DFT results

Q: What does harmonic transition-state theory on optB88-vdW//rev-vdW-DF2 give for SiH(CH3)2(ads) → Si(CH3)2(ads) + H(ads) on the Mo(110) surface (remark: the same calculation in rev-vdW-DF2 missed its lab check on barriers)?
A: The decadic logarithm of the forward rate coefficient in s⁻¹ at 200 °C is 12.2, the decadic logarithm of the forward rate coefficient in s⁻¹ at 300 °C is 12.4, the decadic logarithm of the forward rate coefficient in s⁻¹ at 400 °C is 12.6 and the common logarithm of the rate constant of the back reaction in s⁻¹ per site, at 300 °C and unit coverages is 10.9.